molybdenum(IV) oxide (space group I41/amd) by r2SCAN+U → bulk modulus B0 181 GPa
YZr2 (space group P6/mmm) by DFT-r2SCAN → bulk modulus B0 73 GPa
TaZr3C4 (space group Pm-3m) by DFT-r2SCAN → bulk modulus B0 257 GPa
SnRh2As (space group P21/c) by r2SCAN+rVV10 → bulk modulus B0 168 GPa
Hf3YN5 (space group Cmcm) by DFT-PBEsol → bulk modulus B0 219 GPa
MoO(PO4) (space group P4/n) by DFT-r2SCAN → bulk modulus B0 53 GPa
HfTiRu4Ge2 (space group R-3m) by DFT-r2SCAN → bulk modulus B0 239 GPa
ZrMg22Y6 (space group R3m) by DFT-r2SCAN → bulk modulus B0 43 GPa
Hf2TiOs2Pd2 (space group I4/mmm) by DFT-PBEsol → bulk modulus B0 216 GPa
TaSn2Ba3KO10 (space group P4/nmm) by DFT-r2SCAN → bulk modulus B0 125 GPa
Sc5Te4Se4 (space group C2/m) by r2SCAN+rVV10 → bulk modulus B0 42 GPa
Tm3NdS6 (space group P21/m) by DFT-r2SCAN → bulk modulus B0 81 GPa
CaFe2P2O9H (space group Pbam) by r2SCAN+U → bulk modulus B0 109 GPa
Al3Zr4La2C3 (space group C2/m) by DFT-r2SCAN → bulk modulus B0 104 GPa
Ba2Ta2O7 (space group I4/mmm) by r2SCAN+rVV10 → bulk modulus B0 154 GPa
copper indium selenide (space group P2/m) by r2SCAN+rVV10 → bulk modulus B0 37 GPa; vs expt.: CuInSe2 (chalcopyrite, I-42d): bulk modulus 53.6 GPa